First-principles data

We ran r2SCAN on Pd2HfGa (Fm-3m) and found that its ρ_calc is 11.85 g/cm^3, its formation energy ΔEcp relative to the most competing phases is 33 meV per atom, its cohesive energy Ec is 5.12 eV per atom and its electronic density of states at the Fermi level N(EF) is 0.53 per eV per atom. When Cu6Zn5Ge (P2/m) is calculated with r²SCAN+rVV10, the formation energy per atom is -0.06 eV per atom. When stannite-type Cu2HgGeS4 is calculated with r2SCAN, the optical dielectric constant calculated with r2SCAN is 10.51. We ran HSE06 on Tl8SeS7O24F8 (Cm) and found that its V/N is 17.7 Å³/atom. We ran B3LYP on GaAl2P3 (Cc) and found that its computed bandgap energy is 2.98 eV. We ran r²SCAN+U on Sr7Cu8ZnO16 (Cm) and found that its bulk modulus K is 111 GPa. When the (201) YPtGe surface (Pnma) is calculated with r2SCAN, the surface energy per unit area is 1.39 J/m². We ran r²SCAN, against HSE06's band edges on Li on Zn's site in wurtzite ZnO (P63mc) and found that its depth of the defect's deepest level from the nearer band edge is 0.37 eV and its acceptor ionization energy is 0.37 eV. When In4SiS4 (Pa-3) is calculated with r2SCAN, the shear modulus of elasticity is 20 GPa and the elastic modulus (E) is 50 GPa. When C5H9O2N (P21/c) is calculated with r²SCAN+rVV10, the computed bandgap energy is 5.26 eV. When Cr12Rh17 (I-43m) is calculated with r2SCAN, the magnetic moment is 0.00 μB per atom. When La3AlTe6 (Cmc21) is calculated with r²SCAN+rVV10, the formation energy per atom is -1.51 eV per atom. We ran r2SCAN on SrYScTe4 (P2/m) and found that its formation energy per atom is -1.68 eV per atom. We ran the study of a defect (r²SCAN, against HSE06's band edges) on Ga replacing Si (Ga_Si) in BeZnSi2As4 (I-4) and found that its defect formation energy E_f (EF at midgap, most favorable chemical potentials) is -0.23 eV and its defect formation energy E_f (most stable site, EF at mid-gap, growth conditions favoring the defect) is -0.23 eV. We ran r²SCAN+rVV10 on Na3LaO3 (Pm-3m) and found that its ρ_calc is 3.72 g/cm^3, its formation energy ΔEcp relative to the most competing phases is 32 meV per atom and its cohesive energy Ec is 4.54 eV per atom. When ordered Hf0.25Ti0.75N (Cmmm) is calculated with r²SCAN+rVV10, the elongation ratio of the Wulff shape is 1.02, the degree of flatness of the equilibrium particle shape is 1, the mean surface energy of the equilibrium morphology is 1.813 J/m², the formation energy ΔEf for a 5 nm crystallite is -1.835 eV per atom and the equilibrium morphology sphericity is 0.81. We ran r²SCAN, against HSE06's band edges on Sn on Bi's site in Bi2Al4O9 (Pbam) and found that its donor ionization energy ΔED from the conduction band edge is 2.69 eV, its acceptor ionization energy is 2.18 eV and its depth of the defect's deepest level from the nearer band edge is 1.91 eV. We ran HSE06 on ScIn(PO4)2 (C2/m) and found that its magnetic moment is 0.00 μB per atom. We ran r2SCAN on OsW23N48 (C222) and found that its largest atomic magnetic moment is 0.34 μ_B, its net magnetization is 0.00 T and its energy of the lowest non-ferromagnetic order relative to the ferromagnetic state is -25 meV per magnetic atom. When Mg replacing Ga (Mg_Ga) in β-Ga2O3 (C2/m) is calculated with the study of a defect (r²SCAN, along one configuration coordinate), the full width at half maximum of the defect emission at 300 K is 0.65 eV and the HR factor of the defect is 20.3. We ran r2SCAN on a neutral vacancy on the N sublattice (V_N) in Mg2InN (P6_3/mmc) (N-rich) and found that its defect formation enthalpy ΔHf is 2.33 eV. When SrFeTeO6 (C2) is calculated with HSE06, the computed bandgap energy is 2.05 eV. We ran r2SCAN on Cu2CdSnTe3Se (Cm) and found that its magnetic moment is 0.00 μB per atom. When LiNi2Se2 (P-3m1) is calculated with r2SCAN, the ρ_calc is 5.77 g/cm^3, the formation energy ΔEcp relative to the most competing phases is 110 meV per atom, the cohesive energy Ec is 3.72 eV per atom and the electronic density of states at the Fermi level N(EF) is 0.66 per eV per atom.